Q: What does RPBE ΔSCF on r2SCAN+rVV10 geometries give for a surface Al atom (bonded to 6 Ru and 3 Al, and to S of the adsorbate; level with the adsorbate-free surface's top heavy atom) beside adsorbed atomic S on clean RuAl(110) slab (surface coverage 1.00 nm⁻²) (remark: its lab check passed, but had no case like this)?
A: The Al 2p3/2 BE shift from the substrate signal is 0.54 eV.

Q: What does ωB97X-D3(BJ) give for the gas-phase ligand exchange Ni(CH2CHCH2)Cp + AlCl3 → NiCpCl + Al(CH2CHCH2)Cl2?
A: The new Ni–Cl bond length in the first product is 2.10 angstrom, the Mayer's bond order for the new nickel-chlorine bond in the first-listed product is 1.02, the Hirshfeld charge of Ni in the first product is 0.26 e, the Al-C distance (new bond, second product) is 1.94 angstrom, the Mayer bond order of the new Al-C bond in the second product is 1.52 and the partial atomic charge of aluminum in the second product (Hirshfeld method) is 0.48 e.

Task: estimate the scalar-relativistic LDA result for the isolated neutral Cl–Rb diatomic system (most stable electronic state found, E = 0 for the dissociated atoms) (remark: not checked against measurements).
Answer: potential energy of interaction with the atoms 0.5 Å apart 1214.0 eV, potential energy of interaction with the atoms 0.6 Å apart 688.6 eV, potential energy of interaction with the atoms 0.7 Å apart 428.9 eV, potential energy of interaction with the atoms 0.8 Å apart 281.6 eV, potential energy of interaction with the atoms 0.9 Å apart 188.4 eV and potential energy of interaction with the atoms 1 Å apart 125.8 eV

Q: What does r2SCAN-D4/SMD//B3LYP-D4 with 12 explicit outer waters give for the aqueous half-reaction [VO(OH)3] + H2O + H⁺ + e⁻ ⇌ [VO(OH)2(H2O)2] (remark: the method's mean absolute error on like measurements is 0.30 V)?
A: The standard reduction potential on the SHE scale is 0.14 V.

Q: What does r²SCAN give for B at the Σ9 (221)[1-10] symmetric tilt grain boundary in fcc Ir (interstitial, 4.51 solute atoms per nm²)?
A: The nearest-neighbor B-Ir distance (shortest) is 2.11 angstrom, the boron solute charge by Bader partitioning is 0.36 e and the extra boundary-normal displacement of the grains compared with the clean boundary (positive = expansion) is 0.15 angstrom.

Task: estimate the DD-PBE0 on HSE06 geometries result for N in an interstitial position in α-quartz silica in No. 154 (charge -2, spin 1/2, about C1 symmetry, nucleus: Si with 4 O at 1.68 to 1.74 Å and 1 N at 1.76 Å, 1.76 Å from the atom with the most spin) (remark: this charge is never the stable one; the isotropic part lacks core polarization).
Answer: isotropic part of the ²⁹Si hyperfine tensor 40.7 MHz and b(²⁹Si) (A∥ = a + 2b) -3.51 MHz

Q: What does DD-PBE0 on HSE06 geometries give for the Sn-O pair (Sn_Ga–Oᵢ) in InGaZnO₄ (IGZO) in No. 10 (Ga and Zn ordered in rows, charge 0, spin 1/2, about C1 symmetry, nucleus: Zn with 5 O at 1.94 to 2.14 Å, 2.14 Å from the atom with the most spin, mean of 2 alike) (remark: this charge is never the stable one)?
A: The spin density integrated over the atom's Voronoi cell is -0.005 electrons.

Q: What does ωB97M-V/C-PCM//B3LYP-D4 give for the aqueous cleavage of the In-As bond of In(OH)2(H2O)-AsH2 (a cluster model of InAs) by acid hydrolysis with H3O⁺ (3 further explicit waters, etchant at 1 mol/L, hydrolysis) (remark: this method missed its lab check; the change with temperature is unreliable; the metal has fewer neighbors than in many solids, so may react far more easily than its film; the metal may hold too few waters; ωB97M-V's barriers on metals are below measured ones)?
A: The decadic logarithm of the Eyring–Polanyi rate per bond in s⁻¹ at 80 °C with etchant at 1 mol dm⁻³ is -5.6 and the decadic logarithm of the Eyring–Polanyi rate per bond in s⁻¹ at 160 °C with etchant at 1 mol dm⁻³ is -2.3.

Q: What does rev-vdW-DF2 with HSE06 band edges give for Ga on Bi's site in rhombohedral Bi2Te3 in R-3m (with the pure elements as reservoirs) (remark: not checked against measurements)?
A: The formation energy with the Fermi level at midgap is 0.41 eV and the thermodynamically stable charge state at E_F = E_VBM + E_g/2 is 0.00 e.

Task: estimate the RPBE on r2SCAN geometries result for Au on Cu's site at the coherent twin boundary on (111) in Cu (copper) in No. 225 (remark: not checked against measurements).
Answer: segregation energy at the site closest to the fault plane (negative = bound) -0.007 eV

Q: What does PBEsol + Landauer transport give for NiSi (MnP-type) (101) twin GB with F interstitials (solute coverage of 0.99 nm⁻²) (remark: the same calculation in r2SCAN missed its lab check on pure metals' clean boundaries; a lower structure may exist; may not be converged)?
A: The impurity-induced excess boundary resistance (resistance × area) is 0.23 fΩ m², the specific resistance is 1.84 fΩ m², the mean electron reflection probability is 53.8 % and the Landauer conductance per unit area is 0.2923 ×10¹⁵ S/m².

Task: estimate the RPBE on r2SCAN geometries result for the recoil ejection of F from the surface of initially bare TiN(100), then modified (added F: 2.8 per nm²) (kick along the outward normal to the F atom, which has 1 F-Ti bond to the surface and is outermost, 0.71 nm² cell at 0 K) (remark: not checked against measurements).
Answer: frozen-geometry removal energy E_rem of neutral F 5.75 eV

Q: What does GGA-PBEsol give for the band of the Si-H stretch of SiH bonded to three Si (one mode per cell) at the reacting site after the step SiH2CH3* → SiH* + CH4(g) (at two bonded surface atoms (Si-SiH2CH3 and Si-H)) on Si(110) with adsorbed H covering the rest of the surface (slab model with a cell area of 1.3 nm²) (remark: not checked against measurements; the product may have lower forms; rough, from few k-points)?
A: The in-plane infrared intensity I_x + I_y per cell is 62 km/mol.

Q: What does B3LYP-D4/C-PCM with no outer waters give for aqueous [Ru(C4H4O5)(H2O)4]⁺ (octahedral, doublet, ligand bound by 1 alcohol O and 1 carboxyl O, protonated at carboxyl O; ligand, in any protonation state: L-malate)?
A: The O–H distance for the bond involving the most positive hydrogen atom is 0.973 angstrom, the zero-point vibrational energy is 500.7 kJ mol⁻¹ and the CN of Ru is 6.

Task: estimate the RPBE//rev-vdW-DF2 result for adsorbed SiIOC(CH₃)(CHC(CH₃)(O)) on CoSi(100) with Co/Si termination (remark: the same calculation in rev-vdW-DF2 missed its lab check; close to its periodic image, so may depend on the cell's size).
Answer: formation energy relative to CH₄(g), H₂O(g), SiH₄(g), HI(g) and H₂(g) 4.61 eV

Task: estimate the HSE result for Ag at the Ge position in rutile germanium dioxide (most favourable atomic arrangement for each defect charge) (remark: not checked against measurements).
Answer: minimum principal component of the elastic dipole tensor, charge state +1, Fermi level at the valence band maximum (positive for expansion) 5.4 eV, middle of the three eigenvalues of the elastic dipole P, charge state q = +1, Fermi level pinned at the VBM, P > 0 for expansion 8.6 eV and elastic dipole tensor, max. principal value (q = +1, E_F at VBM, > 0 for expansion) 12.4 eV

Q: What does r2SCAN+rVV10 give for the reaction N-[C3H7Cl2Si]* + MoO2Cl2 → N-MoOCl2(O[C3H7Cl2Si])* at a full inhibitor layer of trichloro(propyl)silane (bound by Si(nPr)Cl3 + H* → SiC3H7Cl2* + HCl; 2.6 per nm²), less one molecule per cell, on amorphous Si3N4 with 4.3 NH2 and 4.3 NH per nm² (1.16 nm² cell) (remark: an unconfirmed saddle; one patch of a glass that a learned potential made; the slab has a lower form)?
A: The Bader atomic charge of the N atom taking part in the reaction, at the transition state is -1.88 e, the Bader atomic charge of the Si atom taking part in the reaction, at the transition state is 3.01 e, the Bader atomic charge of the Mo atom taking part in the reaction, at the transition state is 2.50 e and the Bader atomic charge of the O atom taking part in the reaction, at the transition state is -1.04 e.

Q: What does rev-vdW-DF2 give for an adlayer of cod on Al-terminated θ-CuAl2(001) (1.83 nm² cell, cod: 1,5-cyclooctadiene) (remark: the surface itself rearranges; at best metastable in rev-vdW-DF2; a forced packing, past saturation)?
A: The work function at a coverage of 4.4 per nm² is 4.10 eV and the Bader net charge per adsorbed species (mean) at 4.4/nm² is -1.32 e.

Q: What does spin-polarized r2SCAN+rVV10 on geometries relaxed without spin give for a tetragonal P4mm BaTiO₃(001) slab between two TiN(001) contacts held at the same potential (16 cation planes thick, ending in TiO2 below and BaO above, rock-salt TiN strained to fit the film, abrupt single-domain model, at the top electrode) (remark: the same calculation in r2SCAN+rVV10 missed its lab check; the electrode is strained by up to 6.1%; carriers spilled into the film in r2SCAN+rVV10, so barriers and fields reflect a pinned band edge, not the interface; rough, as the potential in the film isn't linear; includes any change in the interface's bonding)?
A: The ΔΦ_B for electrons (P away from electrode − P toward electrode) is -0.28 eV.

Task: estimate the r2SCAN+rVV10 on rescaled rev-vdW-DF2 geometries result for stepped Rh(211) with one Rh atom at a depth of 2.2 Å replaced by Hf (remark: the same calculation in rev-vdW-DF2 missed its lab check on pure metals; the slab may have a lower magnetic state).
Answer: energy to replace one rhodium atom with hafnium using the elemental solids as reservoirs -2.99 eV and segregation energy E_seg with respect to the same type of site at a depth of 4.5 Å (negative if this site is favoured) -0.61 eV

Task: estimate the LC-ωPBE-D3(BJ)/SMD//B3LYP-D4 result for the aqueous oxidation of the Si-H bond of Si-H on the dimer of a nine-atom cage cut from Si(100) and capped with H (a cluster model of silicon) by H2O2 (3 further explicit waters, etchant at 1 mol/L, multistep oxidation) (remark: this method missed its lab check; the change with temperature is unreliable).
Answer: decadic logarithm of the Eyring–Polanyi rate per bond in s⁻¹ at 80 °C with etchant at 1 mol dm⁻³ -12.3

Task: estimate the r²SCAN result for Br-doped β-Ga₂O₃ (C2/m, 2.78% of O sites substituted, 1.6×10²¹ cm⁻³) (periodic array of neutral dopants, site beside 3 Ga (1 of them tetrahedral), at the undoped r2SCAN lattice) (remark: the same calculation in HSE06 missed its lab check; forms that distort the whole host were lower).
Answer: spin-orbit-induced relative change in m*_opt of the undoped host at equivalent rigid-band electron doping 0.0 %

Task: estimate the r2SCAN+rVV10 result for a short-circuited metal-insulator-metal stack (metal: Ir(110), insulator: wurtzite AlN(0001)) (single-domain film of 8 cation layers, abrupt interfaces, fcc-Ir coherently strained to the film) (remark: not checked against measurements).
Answer: out-of-plane zero-field polarization of the structure at the film center, relative to the layered hexagonal phase 133.6 μC/cm2, mid-film electric displacement 132.3 μC/cm2, through-thickness strain in the middle of the film relative to bulk strained to the same in-plane lattice -0.1 % and bulk-averaged out-of-plane polar cation–anion offset Δz_bulk 0.59 angstrom

Q: What does binary-encounter-Bethe (BEB) theory on Hartree-Fock orbitals with an ωB97M-V threshold give for gaseous VCl3(OEt) (name: trichloro(ethoxo)vanadium) (remark: not checked against measurements; Hartree-Fock's electronic state may differ from DFT's)?
A: The maximum total electron ionization cross section σ_max is 18.0 Å² and the energy of the electron-impact ionisation cross-section maximum is 78 eV.